{"compound": "NbS2 (niobium(IV) sulfide)", "system": "ultrathin sheet, +2% in-plane biaxial strain", "method": "PET-OMat-S (machine-learned potential)", "remark": "without LO-TO splitting", "highest-frequency Γ mode without LO–TO splitting [cm-1]": 354}
{"compound": "Bi3InS3Se3", "space_group": "R3m", "method": "PBE+D3(BJ)", "unit-cell parameter a [Å]": 4.035, "unit cell dimension c [Å]": 55.34, "theoretical density [g/cm3]": 6.863, "average nearest-neighbor distance ⟨dNN⟩ [Å]": 2.788, "shortest Bi–neighbor distance in the first coordination shell [Å]": 2.733, "longest Bi–neighbour distance in the first coordination sphere [Å]": 3.063}
{"compound": "tetragonal Co1 Ni4 Si10", "space_group": "I4/m", "system": "-1% (001) biaxial strain", "method": "GGA-PBEsol", "remark": "doubtful", "strain energy Es [meV atom⁻¹]": 1.846}
{"compound": "Sn2Ge3SiN8", "space_group": "Cm", "method": "GGA-PBEsol", "volume per atom [Å^3/atom]": 10.8}
{"compound": "monoclinic Fe3 Zn4", "space_group": "C2/m", "method": "MACE-MPA-0 (machine-learned potential)", "remark": "doubtful: it relaxed to a cell whose proportions differ from the given one's by over 8%", "compression modulus [GPa]": 127}
{"compound": "hexagonal C2 Re1", "space_group": "P63/mmc", "method": "rSCAN", "mean density of states in a window of roughly ±0.2 eV centred on EF [states/eV per atom]": 0.374}
{"compound": "trigonal Al2 N1 P1", "space_group": "P3m1", "system": "-2% (0001) biaxial strain", "method": "r²SCAN", "volume per atom [Å^3/atom]": 14.5}
{"compound": "orthorhombic Hf1 Si8 Ta1 Ti6", "space_group": "Pmm2", "method": "TPSS", "remark": "doubtful: it includes the strain energy of another functional's geometry", "ΔHf [eV atom⁻¹]": -0.53}